DFT results

Compound, Space group, System, Theory, Remark, Result
"ZnO(0001) (wurtzite, hydroxylated, 5.6 bridging OH/nm²)", -, "surface O atom (bonded to H and Zn, and to Al of the adsorbate; 0.7 Å above the adsorbate-free surface's top heavy atom) beside the adsorbed product of the step O-H* + AlCl3 → O-AlCl2* + HCl, coverage 0.92 per nm²", r²SCAN ΔSCF on r²SCAN+rVV10 geometries, "its lab check passed, but had no case like this; the slab has an unscreened polarization field; the product may have lower forms", screening component of the substrate-referenced oxygen 1s binding-energy shift 1.64 eV
"InGaZnO4 (amorphous, low density, 5.53 g/cm³)", -, "O atom (bonded to 1 In, 1 Ga and 2 Zn at 1.83 to 2.30 Å), defect-free, quenched sample 6", r²SCAN with semicore states, such values missed their lab check; a learned potential made the glass, electric quadrupole coupling constant C_Q of the O-17 nucleus -3.70 MHz
bare Pt(111), -, "one impact of a neutral 4 eV Xe atom, incident at 45° from the normal, on a line that passes 1.53 Å from Pt at the top and 1.54 Å from Pt at the top, slab at 0 K, at the moment of the greatest force on the projectile", r²SCAN molecular dynamics, "one trajectory, not a mean", force felt by the impacting particle 6.0 eV/Å; instantaneous distance of the projectile from the nearest platinum atom 2.32 Å; instantaneous penetration depth of the projectile from the topmost host atom (negative above it) -2.07 Å; kinetic energy carried by the projectile 2.12 eV
amorphous In-Ga-Zn oxide (In:Ga:Zn = 1:3:6), -, "O atom (of a hydroxyl; neighbours Ga at 1.99 Å (which has 4 O), Zn at 2.03 Å (4 O), Zn at 2.15 Å (4 O); H at 0.969 Å; 0.97 Å from the defect) at interstitial H (charge +1; as a hydroxyl; nearest metals Ga at 2.4 Å, Zn at 2.4 Å, Zn at 2.6 Å, Ga at 3.2 Å and Zn at 3.4 Å)", HSE06 ΔSCF on r²SCAN geometries, "a learned potential made the glass; without the cell's charged background, about 0.2 eV higher per unit of positive charge", XPS chemical shift ΔEb of the O 1s level relative to its mean in the defect-free film 2.07 eV
[Ga(H2O)6]³⁺(aq) + H2NSO3⁻(aq) ⇌ [Ga(H2NSO3)(H2O)5]²⁺(aq) + H2O, -, "ligand, in any protonation state: sulfamate", ωB97M-V/SMD//B3LYP-D4 with no outer waters, this method missed its lab check; the method's mean absolute error on like measurements is 8.1 log units, binding constant expressed as log10 K at 25 °C 4.1; standard molar Gibbs energy of reaction at 25 °C -23.4 kJ mol⁻¹
monoclinic (P21/c) HfO2 with In on 6.25% of the cation sites and Nb on 6.25% of the cation sites, -, "stress-free, one quasi-random Hf28In2Nb2O64 cell", GGA-PBEsol, not checked against measurements, shortest pseudocubic lattice parameter 5.095 Å; second-longest pseudocubic lattice parameter 5.173 Å; maximum pseudocubic lattice parameter 5.272 Å
OH-terminated amorphous SiO2 (4.1 OH nm⁻²), -, "ethanethiol adsorbed, 1.45 nm² cell, gas at 10 Pa", transition-state theory on rev-vdW-DF2//r²SCAN+rVV10, not checked against measurements; one patch of a glass that a learned potential made; the slab has a lower form, "log10 θeq of the intact molecule at 250 °C, neglecting reactions -5.1"
bare (100)-oriented silicon surface with asymmetric dimers in a primitive (2×2) pattern, -, "B atom (bonded to 3 Cl, and to Si of the surface) of intact adsorbed BCl3, coverage 0.85 per nm²", r²SCAN on r²SCAN+rVV10 geometries, "at best metastable, as a reacted form is lower", "ground-state QTAIM charge of B 1.22 e; final-state partial charge on B from Bader analysis, including the charge of the core hole -0.07 e; increase in the adsorbate's Bader electron population with the core hole (an overestimate of the charge transfer) 0.71"
monoclinic HfO2, P21/c, "Fe migration by the interstitial mechanism, path: the lowest for long-range travel, charge +3", HSE06 hybrid DFT, a change of spin could lower the barrier; a rival form or path lies close; the supercell may bias an open shell's anisotropy; not checked against measurements, "lowest principal value of the migration dipole tensor, P_saddle − ⟨P_ground⟩ with the ground state averaged over its orientations (positive when it dilates the lattice) 0.8 eV; ΔP2 (ΔP1 ≤ ΔP2 ≤ ΔP3), principal values of the saddle-point elastic dipole minus the orientation-averaged ground-state dipole, positive = expansive 8.9 eV; ΔP_max, largest principal elastic dipole of the transition state after subtracting the orientation-averaged ground-state dipole (positive for dilatation of the crystal) 20.1 eV"
gas-phase dissociation InCl(OEt)⁻ → In(OEt) + Cl⁻, -, -, ωB97M-V//ωB97X-D3(BJ), not checked against measurements, fragmentation energy at 0 K 1.45 eV
iridium, Fm-3m, Sc_Ir, LAK + defect scattering theory, spin-orbit coupling would change it, specific residual resistivity (dilute limit) 3.48 μΩ cm per at.%
pristine ruthenium (0001) substrate, -, "surface Ru atom (bonded to 9 Ru, and to Cl of the adsorbate; level with the adsorbate-free surface's top heavy atom; one of 5 alike) beside the adsorbed product of the step SiH2Cl* → SiH2* + Cl* (earlier: SiH2Cl2 dissociates at its bond to Cl), coverage 0.99 per nm²", RPBE ΔSCF on r²SCAN+rVV10 geometries, "its lab check passed, but had no case like this; two H had left the Si atom beforehand, which the equation doesn't show; the product may have lower forms", Ru 3d5/2 core-level binding energy relative to EF (calibrated against one experimental peak) 279.74 eV; ΔEB(Ru 3d5/2) relative to the substrate line -0.26 eV
rutile magnesium fluoride, -, As_Mg, r2SCAN meta-GGA, -, "As site-projected magnetic moment inside the PAW augmentation sphere, defect charge -2 0.41 μ_B"
gas-phase DEA channel FSO3H + e⁻ → HOSFO⁻ (as loosely bound fragments) + O, -, parent molecule: fluorosulfonic acid, ωB97M-V//ωB97X-D3(BJ), not checked against measurements, thermodynamic threshold (T = 0 K) 2.20 eV
HfO2 on Si(001), -, Si atom (bonded to 1 O at 1.61 Å and 3 Si at 2.35 to 2.40 Å; 0.5 Å into the Si from the interface) in a stack, HSE06 hybrid DFT, one small model of the interface, IAO-derived net atomic charge q(Si) in the ground state 0.63 e
gaseous Si(OH)(OEt)3, -, name: triethoxy(hydroxy)silane, ωB97M-V//ωB97X-D3(BJ), -, O 2p contribution to the hole orbital after ionisation without geometry relaxation 73 %; C 2p contribution to the hole orbital after ionisation without geometry relaxation 17 %; H 1s contribution to the hole orbital after ionisation without geometry relaxation 7 %; √⟨r²⟩ of the orbital emptied upon vertical ionization 2.1 Å
non-crystalline In-Ga oxide of metal composition In:Ga = 1:5, -, "Ga atom (bonded to 4 O; to 5 O without the defect; 3.90 Å from the defect) at interstitial H (charge -1; as H on metal; nearest metals Ga at 1.7 Å, In at 2.3 Å, Ga at 2.5 Å, In at 2.8 Å and In at 3.1 Å)", r2SCAN meta-GGA, "not checked against measurements; a learned potential made the glass; usually not the lowest form at this charge; without the cell's charged background, about 0.2 eV higher per unit of positive charge; with the core hole its sign may differ", "Ga 1s binding energy shift without final-state effects, relative to the Ga average in the defect-free film 0.03 eV; Ga 1s binding energy shift without final-state effects, relative to the same atom in the absence of the defect -0.09 eV"
reaction TiI4* + SiH3* → TiI3* + SiH3I* on Si-terminated TiSi(210) (axes b < c < a), -, -, r²SCAN+rVV10//rev-vdW-DF2, "the same calculation in rev-vdW-DF2 missed its lab check; close to its periodic image, so may depend on the cell's size", activation energy relative to the separately adsorbed reactants 0.49 eV
insertion AlF3(g) + SiCl2(g) → Al(SiCl2F)F2(g), -, -, PBE0-D3(BJ)//ωB97X-D3(BJ), -, reaction enthalpy ΔHr (298 K) -121.7 kJ mol⁻¹
Y-doped wurtzite AlN with Y on 4.17% of cation sites, -, "stress-free, one quasi-random Al46Y2N48 cell, lowest unconstrained path found for polarization reversal in 48 formula units", HSE06 on r²SCAN+rVV10 geometries, not checked against measurements, polarization reversal barrier 80.4 meV per formula unit
breakdown of (CH3)3CNH already adsorbed on N/Ti-terminated TiN(100) into CH3C(CH3)NH* and CH3*, -, -, harmonic transition-state theory on RPBE//rev-vdW-DF2, -, "log10(kf/s⁻¹) at 200 °C -3.9; log10(kf/s⁻¹) at 300 °C -0.9; log10(kf/s⁻¹) at 400 °C 1.2; log10 of the site-normalized backward rate constant in s⁻¹ at unit coverages, 300 °C 1.3"
sapphire (alumina), -, "Zn_Al, charge -1, atom: O with 3 Al at 1.81 to 1.92 Å and 1 Zn at 2.19 Å, 2.2 Å from the defect", r²SCAN ΔSCF, such values missed their lab check, ΔEB(O 1s) relative to the perfect crystal -0.98 eV; initial-state contribution to the O 1s core-level shift relative to the perfect crystal -0.91 eV; ΔEB(O 1s) due to final-state effects (vs. the pristine host) -0.07 eV
the gas-phase reaction SiH2Me2 + HF → SiHMe2F + H2, -, -, transition-state theory on PBE0-D3(BJ), not checked against measurements; the barrier from the reactants' complex may be much higher, common logarithm of the pseudo-unimolecular rate constant in s⁻¹ at 200 °C with the co-reactant at 100 Pa -9.0; common logarithm of the pseudo-unimolecular rate constant in s⁻¹ at 300 °C with the co-reactant at 100 Pa -6.8; common logarithm of the pseudo-unimolecular rate constant in s⁻¹ at 400 °C with the co-reactant at 100 Pa -5.3
gas-phase dissociative electron attachment e⁻ + BuPO3H2 → CH3CH2CH2CH2P(O)OH + OH⁻, -, parent molecule: butylphosphonic acid, B2GP-PLYP-D3(BJ)//ωB97X-D3(BJ), not checked against measurements, thermodynamic threshold (T = 0 K) 3.30 eV